First-principles data

a shorted capacitor of wurtzite Al0.67Sc0.33N (0001) on W(110) and under Al(111) (8 cation planes thick, ordered alloy with zigzag chains of the rarer cation, bcc W and fcc Al strained to fit the film, abrupt single-domain model, polarized toward the top interface, at the interface that the polarization points away from) was studied in r2SCAN+rVV10 (remark: not checked against measurements), where its N(film)–W(electrode) contacts per unit interface area equals 18.1 per nm², its shortest N(film)–W(electrode) distance equals 2.05 Å, its mean separation of film N and electrode W atoms in contact across the interface equals 2.32 Å, its Al(film)–W(electrode) contacts per unit interface area equals 18.1 per nm², its shortest Al(film)–W(electrode) distance equals 2.68 Å and its mean separation of film Al and electrode W atoms in contact across the interface equals 3.05 Å.